At the DFT-HSE06 level, magnesium at the aluminum position next to magnesium at the aluminum position in alpha-Al2O3 (charge +1, spin 3/2, about C1 symmetry, nucleus: O with 2 Al at 1.83 to 1.97 Å and 2 Mg at 1.99 to 2.28 Å, with the most spin, mean of 2 alike) (remark: the ground state is unsure) shows a ¹⁷O isotropic hyperfine coupling constant of -14.2 MHz, an axial component of the ¹⁷O hyperfine tensor, (A∥ − A_iso)/2 of -36.4 MHz, a ¹⁷O C_Q of -12.5 MHz, a η_Q of 0.07, a Voronoi spin population of the atom of 0.703 electrons and a s contribution to the site's PAW-sphere spin magnetisation of 0.011 electrons. According to r²SCAN on HSE06 geometries, C on O's site next to Fe on Ga's site in β-Ga2O3 (space group C2/m) (charge +1, spin 2, on the Ga site with 6 O at a mean 2.00 Å and the O site with 3 Ga at a mean 1.87 Å, about Cs symmetry, nucleus: O with 2 Ga at 1.84 to 1.95 Å and 1 Fe at 1.93 Å, 1.93 Å from the atom with the most spin, mean of 2 alike) (remark: may be spin-contaminated; in a test radical the isotropic part was over 25% off the all-electron value) has a ¹⁷O isotropic hyperfine coupling constant of -18.9 MHz and an axial component of the ¹⁷O hyperfine tensor, (A∥ − A_iso)/2 of 2.28 MHz. According to r²SCAN on HSE06 geometries, tantalum at the hafnium position in HfZrO4 (space group #7) (polar orthorhombic phase, Hf and Zr in alternate (001) planes, charge -2, spin 1/2, about C1 symmetry, nucleus: O with 1 Ta at 2.06 Å, 1 Hf at 2.13 Å and 1 Zr at 2.15 Å, 2.06 Å from the atom with the most spin) (remark: this charge is never the stable one; in a test radical the isotropic part was over 25% off the all-electron value) has a ¹⁷O isotropic hyperfine coupling constant of -3.86 MHz and an axial component of the ¹⁷O hyperfine tensor, (A∥ − A_iso)/2 of -3.43 MHz. At the r²SCAN on HSE06 geometries level, S on O's site next to a vacancy of Zn in wurtzite ZnO (space group P63mc) (charge -1, spin 1/2, about Cs symmetry, nucleus: O with 3 Zn at 1.90 Å, 2.99 Å from the atom with the most spin) (remark: this charge is never the stable one; in a test radical the isotropic part was over 25% off the all-electron value) shows a ¹⁷O isotropic hyperfine coupling constant of -22.8 MHz and an axial component of the ¹⁷O hyperfine tensor, (A∥ − A_iso)/2 of -17.8 MHz. According to DFT-HSE06, fluorine at the oxygen position next to silicon at the germanium position in quartz-type GeO2 (charge 0, spin 1/2, about C1 symmetry, nucleus: O with 2 Ge at 1.74 to 1.77 Å, 1.77 Å from the atom with the most spin) (remark: this charge is never the stable one) has a ¹⁷O isotropic hyperfine coupling constant of -84.2 MHz, an axial component of the ¹⁷O hyperfine tensor, (A∥ − A_iso)/2 of -19.3 MHz, a ¹⁷O C_Q of -6.83 MHz, a η_Q of 0.69, a Voronoi spin population of the atom of 0.116 electrons and a s contribution to the site's PAW-sphere spin magnetisation of 0.010 electrons. At the r²SCAN on HSE06 geometries level, Mg on Ti's site next to interstitial H in tetragonal SrTiO3 (space group I4/mcm) (charge 0, spin 1/2, about C1 symmetry, nucleus: O with 1 Ti at 2.02 Å, 1 Mg at 2.05 Å and 3 Sr at 2.77 to 2.81 Å, with the most spin) (remark: this charge is never the stable one; some of the distortion may be the host's own; in a test radical the isotropic part was over 25% off the all-electron value) shows a ¹⁷O isotropic hyperfine coupling constant of -68.5 MHz and an axial component of the ¹⁷O hyperfine tensor, (A∥ − A_iso)/2 of -90.5 MHz. According to r²SCAN on HSE06 geometries, Sc on Mg's site next to Sc on Mg's site in MgO (space group Fm-3m) (charge +1, spin 1/2, about D2h symmetry, nucleus: O with 6 Mg at 2.09 to 2.10 Å, 4.71 Å from the atom with the most spin, mean of 2 alike) (remark: in a test radical the isotropic part was over 25% off the all-electron value) has a ¹⁷O isotropic hyperfine coupling constant of -2.37 MHz and an axial component of the ¹⁷O hyperfine tensor, (A∥ − A_iso)/2 of -0.29 MHz. According to r²SCAN on HSE06 geometries, lanthanum at the zirconium position next to a missing oxygen atom in tetragonal ZrSiO4 (space group #141) (charge -2, spin 1/2, about Cs symmetry, nucleus: O with 1 Si at 1.61 Å, 1 Zr at 2.08 Å and 1 La at 2.60 Å, 4.67 Å from the atom with the most spin) (remark: in a test radical the isotropic part was over 25% off the all-electron value) has a ¹⁷O isotropic hyperfine coupling constant of -5.69 MHz and an axial component of the ¹⁷O hyperfine tensor, (A∥ − A_iso)/2 of -0.54 MHz. At the r²SCAN on HSE06 geometries level, magnesium at the hafnium position next to tantalum at the hafnium position in o-HfO2 (space group #29) (charge 0, spin 1/2, about C1 symmetry, nucleus: O with 3 Hf at 2.01 to 2.22 Å, 2.58 Å from the atom with the most spin) (remark: this charge is never the stable one; the electron may be partly the host's own; in a test radical the isotropic part was over 25% off the all-electron value) shows a ¹⁷O isotropic hyperfine coupling constant of -16.8 MHz and an axial component of the ¹⁷O hyperfine tensor, (A∥ − A_iso)/2 of -14.9 MHz. According to DD-PBE0 on HSE06 geometries, fluorine at the oxygen position next to germanium at the zirconium position in baddeleyite (ZrO2) (charge 0, spin 1/2, on the O site with 3 Zr at a mean 2.09 Å, about C1 symmetry, nucleus: O with 1 Ge at 1.92 Å and 2 Zr at 2.09 to 2.11 Å, 1.92 Å from the atom with the most spin) (remark: this charge is never the stable one) has a ¹⁷O isotropic hyperfine coupling constant of -36.2 MHz, an axial component of the ¹⁷O hyperfine tensor, (A∥ − A_iso)/2 of -13.2 MHz, a ¹⁷O C_Q of -3.06 MHz and a Voronoi spin population of the atom of 0.081 electrons. According to PBEsol on HSE06 geometries, nitrogen at the oxygen position next to yttrium at the titanium position in anatase TiO2 (charge +1, spin 1/2, about Cs symmetry, nucleus: O with 1 N at 1.34 Å and 3 Ti at 2.03 to 2.66 Å, 1.34 Å from the atom with the most spin) has a ¹⁷O isotropic hyperfine coupling constant of -14.4 MHz, an axial component of the ¹⁷O hyperfine tensor, (A∥ − A_iso)/2 of -52.1 MHz, a ¹⁷O C_Q of -9.53 MHz and a Voronoi spin population of the atom of 0.302 electrons. According to DD-PBE0 on HSE06 geometries, nitrogen at the oxygen position next to nitrogen at the oxygen position in hexagonal La2O3 (space group #164) (charge +3, spin 1/2, on the O site with 4 La at a mean 2.39 Å and the O site with 4 La at a mean 2.39 Å, about Ci symmetry, nucleus: O with 6 La at 2.55 to 2.92 Å, 3.29 Å from the atom with the most spin, mean of 4 alike) has a ¹⁷O isotropic hyperfine coupling constant of -1.54 MHz, an axial component of the ¹⁷O hyperfine tensor, (A∥ − A_iso)/2 of -1.46 MHz, a ¹⁷O C_Q of -0.91 MHz and a Voronoi spin population of the atom of 0.010 electrons. At the DD-PBE0 on HSE06 geometries level, germanium at the yttrium position in bixbyite Y2O3 (charge 0, spin 1/2, on the Y site with 6 O at a mean 2.28 Å, about C3 symmetry, nucleus: O with 3 Y at 2.17 to 2.23 Å, 2.62 Å from the atom with the most spin, mean of 3 alike) (remark: this charge is never the stable one) shows a ¹⁷O isotropic hyperfine coupling constant of -38.8 MHz, an axial component of the ¹⁷O hyperfine tensor, (A∥ − A_iso)/2 of -8.55 MHz, a ¹⁷O C_Q of -1.84 MHz and a Voronoi spin population of the atom of 0.066 electrons. According to DFT-HSE06, lanthanum at the hafnium position in tetragonal HfSiO4 (space group #141) (charge 0, spin 1/2, about C1 symmetry, nucleus: O with 1 Si at 1.65 Å and 1 Hf at 2.09 Å, with the most spin) (remark: the defect's images may have set the spin's place) has a ¹⁷O isotropic hyperfine coupling constant of -56.5 MHz, an axial component of the ¹⁷O hyperfine tensor, (A∥ − A_iso)/2 of -91.4 MHz, a ¹⁷O C_Q of -9.21 MHz, a η_Q of 0.79, a Voronoi spin population of the atom of 0.557 electrons and a s contribution to the site's PAW-sphere spin magnetisation of 0.011 electrons.